Formula; System; Method; Remark; Result
slab model of the orthorhombic Pca21 Hf₀.₅Zr₀.₅O₂ (001) surface (free-standing, 4 cation layers); polar axis c, Hf and Zr in alternate planes, with 1 × (F⁻ added on the positive face and O replaced by F on the negative face) per 26 Å² cell; r2SCAN+rVV10; not checked against measurements; "average bond length of 2-fold coordinated F at the negative polar surface 2.14 Å; mean Bader charge on F atoms coordinated to 2 cations on the negatively poled surface -0.77 e; average bond length of 2-fold coordinated O at the negative polar surface 1.98 Å; mean Bader charge on O atoms coordinated to 2 cations on the negatively poled surface -1.20 e; average bond length of 3-fold coordinated O at the negative polar surface 2.16 Å; mean Bader charge on O atoms coordinated to 3 cations on the negatively poled surface -1.35 e"
the gas-phase dissociation InCl2(NMe3) → InCl2 + NMe3; -; PBE0-D3(BJ)//ωB97X-D3(BJ); not checked against measurements; BDE(0 K) 1.10 eV
the reaction NH3* → NH2* + H* on Rh(111) precovered with 1.3 acac per nm²; 1.57 nm² cell, acac: acetylacetonate; optB88-vdW//rev-vdW-DF2; the same calculation in rev-vdW-DF2 missed its lab check on clean surfaces' barriers; "barrier height from the adsorbed reactant to the transition state 1.47 eV; reverse reaction barrier with respect to separately adsorbed products 1.13 eV"
bilayer of MoSSe (Se-Mo-S from the bottom) on WSe2 sliding from AbA BcB to AbA CaC stacking; sites lettered from the bottom, anions in capitals, strained to a common lattice; LDA; not checked against measurements; "lattice const. 3.216 Å; change in the electrostatic potential step (top vacuum minus bottom vacuum) 117.3 mV; switchable 2D polarisation (half the magnitude of the change in vertical dipole per unit area) 0.519 pC/m; sliding barrier (out of AbA BcB stacking) 18.40 meV per unit cell; sliding barrier per area (out of AbA BcB stacking) 2.054 meV/Å²; activation energy for sliding away from AbA CaC stacking 17.85 meV per unit cell"
MgO; nitrogen interstitial migration, path: the lowest for long-range travel, charge -1; PBEsol; "a rival form or path lies close; not checked against measurements"; "pressure derivative of the migration barrier, dE_m/dP 1.4 Å3; minimum ∂Em/∂ε_biax over orientations, (001) plane, tensile strain positive -153 meV/%; dE_m/dε for in-plane biaxial strain, (001) plane (ε > 0 in tension, max. over orientations) 48 meV/%; lowest (signed) strain coefficient of the migration energy among orientations, under uniaxial tension along [110] -123 meV/%; upper limit over orientations of the slope of hopping barrier versus tensile strain, uniaxial loading along [110] 22 meV/%"
thermal ALD of iridium films on the Ir(111) substrate by sequential exposures to [Ir(acac)3] and N₂O; doses: 10 Pa for 2 s then 100 Pa for 10 s, with 5 s purges, acac: acetylacetonate; a mean-field microkinetic model on rev-vdW-DF2 (worse than guessing on published processes); "this model missed its lab check; the model has no sink for the precursor's carbon, so any that stays limits growth; etching; that may be false, as this functional puts deposition too far uphill; the outcome rests on a by-product's vapour pressure, which is very unsure; etching may be this functional's error"; net areal density of Ir atoms added per cycle at 400 °C -2.0 atoms/nm²
β-ZrF₄ (100) surface; reaction ZrCl3* + F* + HCl(g) → ZrCl4* + HF(g) at a top Zr atom (originally bonded to 6 F), 1.54 nm² cell; HSE06-D3(BJ)//r2SCAN+rVV10; "not checked against measurements; a state may be metastable"; reaction energy of ligand uptake 0.68 eV
adsorbed AlClI₂ on Al-terminated Al₃Ti(110); -; detailed balance with unit sticking on r2SCAN+rVV10//rev-vdW-DF2; "the same calculation in rev-vdW-DF2 missed its lab check on binding energies; some starts fell apart, so it may be short-lived"; "log10 of the desorption rate constant in s⁻¹ at 200 °C -7.2; log10 of the desorption rate constant in s⁻¹ at 300 °C -2.9; log10 of the desorption rate constant in s⁻¹ at 400 °C 0.0"
pristine (0001) facet of α-phase Al₂O₃; N atom (bonded to 2 C and Si, and to Al of the surface) of intact adsorbed SiH3(NiPr2), coverage 0.73 per nm²; PBEsol ΔSCF on r2SCAN+rVV10 geometries; "not checked against measurements; at best metastable, as a reacted form is lower"; ΔBE(N 1s) vs. N bonded to 2 C and Si in SiH₃(NiPr₂)(g) 0.91 eV
gas-phase reaction TiEt4 + H2S → TiEt3(SH) + C2H6; -; ωB97M-V//PBE0-D3(BJ); not checked against measurements; "heat of reaction at 298 K (ΔH, negative if exothermic) -138.8 kJ/mol; reaction free energy at 298 K and 1 bar -137 kJ/mol; reaction free energy at 500 K and 1 bar -136 kJ/mol; reaction free energy at 700 K and 1 bar -134 kJ/mol"
cubic BAs; substitutional tin on the arsenic site, charge -1, no free-carrier scattering; HSE06 (partly with r2SCAN force constants) + T-matrix and Boltzmann transport; the same calculation in r2SCAN missed its lab check on dopants that give free carriers; "defect density required to reduce the lattice thermal conductivity by 10% at 300 K 6.5e+17 cm^-3; defect density required to reduce the lattice thermal conductivity by 50% at 300 K 7.1e+18 cm^-3"
reaction Co(Cp)* → Co(cyclo[CCHCHCHCH])* + H* on Co(0001); -; harmonic transition-state theory on r2SCAN+rVV10//rev-vdW-DF2; the same calculation in rev-vdW-DF2 missed its lab check on barriers; "log10(kf/s⁻¹) at 200 °C 3.9; log10(kf/s⁻¹) at 300 °C 5.5; log10(kf/s⁻¹) at 400 °C 6.7; log10(k_rev/s⁻¹) at 300 °C, per site at unit coverages 6.3"
one Fe atom on free-standing pristine monolayer 1H-TaS2; where it lands; rev-vdW-DF2; the same calculation in r2SCAN+rVV10 missed its lab check; normal distance to the central plane of the 2D layer 1.99 Å
gas-phase DEA reaction InFCl₂ + e⁻ → InFCl + Cl⁻; -; CCSD(T)//ωB97X-D3(BJ); not checked against measurements; thermochemical threshold at 0 K 0.13 eV
host Ga-O bond close to the interface of an amorphous Al₂O₃ film on amorphous In₃GaZn₂O₈; 0.4 Å into the amorphous Al2O3 from interface 1, total charge 0, reaction: Ga-O + H2 → Ga-H + H-O; r²SCAN; "one path at one site in one model; only H's modes are counted; not checked against measurements"; "zero-point energy of the transition state minus that of the reactant state, with hydrogen -0.033 eV; ZPE(TS) − ZPE(initial state), D isotope -0.023 eV; zero-point vibrational energy correction to the reverse activation barrier, ordinary hydrogen (¹H) -0.126 eV; ZPE(transition state) − ZPE(final state) for deuterium -0.089 eV; ZPE correction to ΔE_rxn with ordinary hydrogen (protium) 0.093 eV; ΔZPE of reaction for D 0.066 eV"
Ru on Ta's site in amorphous Ta50C25N25; mean over sites; RPBE on r2SCAN geometries; "not checked against measurements; a learned potential made the glass"; substitutional defect formation energy (bulk Ru and bulk Ta reservoirs) 1.12 eV